DFT results

Compound; Space group; System; Functional; Remark; Result; experiment
Al3N2Sb; No. 156; -; PBEsol; -; V/N 15.1 Å³ per atom; -
hexagonal diamond silicon; No. 194; -; r²SCAN; -; "unit-cell parameter a 3.829 Å; lattice parameter c 6.336 Å; mass density 2.319 g cm⁻³; mean distance to the closest neighbouring atom 2.351 Å; avg. distance from Si to its 4 NNs 2.355 Å"; "a = 3.8, c = 6.28 Å (δ-Si, α-La type, decompressed from β-Si); Si (α): density 2.33 g/cm³ (298 K)"
BeZnTe2; No. 160; -; PBEsol; -; V/N 25.0 Å³ per atom; -
BSi2As; No. 122; -; r²SCAN; -; "elastic constant C33 208.9 GPa; elastic constant C44 114.8 GPa; ν_VRH 0.172; theoretical Vickers hardness (H_v, empirical model) 14.48 GPa; isotropic aggregate V_P 8.162 km/s; v_t (polycrystal) 5.139 km/s"; -
BaSrAuSb; No. 216; -; PBEsol; -; "elastic constant C44 17.24 GPa; ν_VRH 0.280; isotropic aggregate V_P 3.051 km/s; v_t (polycrystal) 1.688 km/s; Debye temperature Θ_D from the average sound velocity 177.5 K"; -
RbHgBiBr3Cl3; No. 1; -; r²SCAN; doubtful: two programs disagree under PBEsol; orientationally averaged effective hole mass (harmonic average) 5.209 m₀; -
Pb2SiGe3; Cm; at 6 GPa; r²SCAN+SOC; -; DOS within ~0.2 eV of E_F 0.051 states/eV per atom; -
Ti4NiPd; Cmmm; on the lattice of Ti4PdAu; HSE06; -; DOS within ~0.2 eV of E_F 0.620 states/eV per atom; -
zinc tin phosphide; No. 115; biaxially strained by +0.8% in the (001) plane; PBEsol; -; "energy difference ΔE with respect to the unstrained lattice 0.902 meV atom⁻¹; ⟨σ_∥⟩ (tension positive) 0.860 GPa"; -
NbNiAs; No. 189; -; PBEsol; -; bulk modulus B_0 206 GPa; -
TiNbB4; Pmmm; 1 + 1 superlattice; HSE06; -; calculated band gap 0.00 eV; -
ordered LaRuGe0.5Si0.5; No. 99; under 8 GPa; LDA; -; DOS within ~0.2 eV of E_F 0.740 states/eV per atom; -